Computed values

We ran DFT-LDA on AgBaSbSr [F-43m] (remark: doubtful: the gap is so narrow that the bands may be inverted) and found that its reciprocal of the direction-averaged inverse hole effective mass is 0.233 m_e.
We ran PBEsol+D3 on CuAlTe2 (copper aluminum ditelluride) [I-42d] (-1.5% uniaxial strain along [001]) and found that its reciprocal of the direction-averaged inverse hole effective mass is 0.250 m_e.
When Cl7FeS [P1] is calculated with DFT-LDA, the reciprocal of the direction-averaged inverse hole effective mass is 2.879 m_e and the maximum site-projected spin moment is 3.601 μ_B.
When Se [C2221] is calculated with DFT-LDA (remark: doubtful: it relaxed to a cell whose proportions differ from the given one's by over 8%), the reciprocal of the direction-averaged inverse hole effective mass is 0.521 m_e. Experimentally, Se (trigonal, P3121) has a hole mass of 1.4 m_e (density-of-states).
When InLuO3 [R3c] (on the lattice of LuBiO3) is calculated with r2SCAN meta-GGA, the reciprocal of the direction-averaged inverse hole effective mass is 0.779 m_e, the Hill-averaged shear modulus GH is 49.13 GPa, the E_Hill is 121.1 GPa, the stiffness matrix element C11 is 158.1 GPa, the stiffness matrix element C12 is 55.49 GPa and the stiffness matrix element C13 is 28.93 GPa.
When C6H5NSe3 [P21/m] (at 1 GPa) is calculated with r2SCAN+D3(BJ) (remark: doubtful), the reciprocal of the direction-averaged inverse hole effective mass is 1.823 m_e.
When Na3AlF6 (sodium hexafluoroaluminate) [I4/mmm] (at 5 GPa) is calculated with HSE06 hybrid DFT (remark: doubtful), the reciprocal of the direction-averaged inverse hole effective mass is 4.767 m_e.
When inverse spinel magnesium orthotitanate [Imma] (+1.5% biaxial strain in the (001) plane) is calculated with DFT (PBEsol) (remark: doubtful), the reciprocal of the direction-averaged inverse hole effective mass is 2.691 m_e.
We ran SCAN+rVV10 on AgS8Sc5 [F-43m] and found that its reciprocal of the direction-averaged inverse hole effective mass is 0.889 m_e.
We ran r2SCAN+rVV10 on Al2Bi2S3Te3 [Pm] and found that its reciprocal of the direction-averaged inverse hole effective mass is 0.466 m_e.
When CS2 [P42/mnm] is calculated with TPSS (remark: doubtful), the reciprocal of the direction-averaged inverse hole effective mass is 0.978 m_e.
We ran r2SCAN meta-GGA on NaBiTi2O6 [R3] (-1.2% biaxial strain in the (0001) plane) and found that its reciprocal of the direction-averaged inverse hole effective mass is 2.259 m_e, its elastic strain energy is 3.865 meV/atom and its mean biaxial stress (tension positive) is -4.196 GPa.
When AlGeTaO6 [P42nm] (+1% uniaxial strain along [001]) is calculated with BEEF-vdW, the reciprocal of the direction-averaged inverse hole effective mass is 1.683 m_e.
When Li2MgS4Sn [I-4] is calculated with TASK, the reciprocal of the direction-averaged inverse hole effective mass is 0.964 m_e.
We ran rSCAN on AsB3P2 [P3m1] and found that its reciprocal of the direction-averaged inverse hole effective mass is 0.251 m_e.
When Br5ClGeRb2 [I4mm] (+2.4% biaxial strain in the (001) plane) is calculated with HSE06 hybrid DFT (remark: doubtful), the reciprocal of the direction-averaged inverse hole effective mass is 1.377 m_e.
When H3PSe4 [Cm] is calculated with rev-vdW-DF2, the reciprocal of the direction-averaged inverse hole effective mass is 1.113 m_e.
When ZnGeO3 (zinc metagermanate) [R-3c] is calculated with r2SCAN meta-GGA, the reciprocal of the direction-averaged inverse hole effective mass is 2.336 m_e.
We ran SCAN+rVV10 on MgTiO3 (magnesium titanate) [R32] (R32 order with 12% unlike pairs) and found that its reciprocal of the direction-averaged inverse hole effective mass is 1.609 m_e.
We ran r2SCAN+rVV10 on Cl2F2Ru [Cmmm] (remark: not the ground state; doubtful) and found that its reciprocal of the direction-averaged inverse hole effective mass is 1.544 m_e.
We ran TASK on O6Sr2TiZr [P4/mmm] (on the lattice of Ca2ZrTiO6) (remark: doubtful) and found that its reciprocal of the direction-averaged inverse hole effective mass is 1.288 m_e.
We ran r2SCAN meta-GGA on S7SeSn3Ti [R3m] (+2% uniaxial strain along [0001], other dimensions held) (remark: doubtful) and found that its reciprocal of the direction-averaged inverse hole effective mass is 1.463 m_e.
We ran DFT-LDA on S6Sn2Zr [R-3] (remark: doubtful: the gap is so narrow that the bands may be inverted) and found that its reciprocal of the direction-averaged inverse hole effective mass is 0.630 m_e.
When C2H8IN [C2/m] (at 3 GPa) is calculated with r2SCAN+D3(BJ) (remark: doubtful), the reciprocal of the direction-averaged inverse hole effective mass is 2.648 m_e.